Computed values

## H/Si(111) (1 ML, one H on each top Si), Cl atom (in Cl2HMoO2; bonded to Mo; one of 2 alike) of reacted MoO2Cl2 (split into Cl2MoO (on H and Si) and O (on Si)), at a coverage of 0.87/nm²
r²SCAN+rVV10 results
remark: other products may be lower
Cl-Mo bond distance: 2.36 Å
z − z(top heavy atom of the adsorbate-free surface): 3.1 Å

## bare InP(110) surface, Cl atom (in ClMoO2; bonded to Mo) of the adsorbed product of the step MoO2Cl2 → MoO2Cl* + Cl*, at a coverage of 0.68/nm²
r²SCAN+rVV10 results
remark: the product may have lower forms
Cl-Mo bond distance: 2.24 Å
z − z(top heavy atom of the adsorbate-free surface): 3.3 Å

## pristine Cu(100), Cl atom (in ClMoO2; bonded to Mo) of reacted MoO2Cl2 (split into ClMoO2 (on Cu) and Cl (on Cu)), at a coverage of 0.99/nm²
r²SCAN+rVV10 results
remark: other products may be lower
Cl-Mo bond distance: 2.26 Å
z − z(top heavy atom of the adsorbate-free surface): 3.7 Å

## pristine Pt(111), Cl atom (in ClMoO2; bonded to Mo) of the adsorbed product of the step MoO2Cl2 → MoO2Cl* + Cl*, at a coverage of 0.94/nm²
r²SCAN+rVV10 results
remark: the program warned about the relaxation's electronic state; the product may have lower forms
Cl-Mo bond distance: 2.26 Å
z − z(top heavy atom of the adsorbate-free surface): 3.4 Å